DFT results

| formula | space group | functional | result |
|---|---|---|---|
| tetragonal Gd₂YS₄ | P4/mmm | r2SCAN | shear modulus 48 GPa; Young's modulus 121 GPa |
| orthorhombic YbNi | Pnma | r2SCAN | calculated band gap 0.00 eV |
| tetragonal CaCo₂O₄ | I-4 | PBE | formation energy -1.46 eV per atom |
| Eu2HF3 | Pn-3m | r2SCAN+U, with Eu²⁺ and U = 5 eV | band gap with the 4f electrons by r2SCAN+U 2.17 eV |